Simulation summary

crystal & space group & system & functional & result \\
\hline
BaLaNi2As2 & P-3m1 & (11-20) surface, 8.2 Å film & DFT-LDA & work function φ 3.52 eV \\
Hf2GaAl3 & R-3m & neutral Al-on-Hf antisite, 24-atom cell & rev-vdW-DF2 & density of states within about 0.4 eV of the Fermi energy 0.383 states/eV per atom \\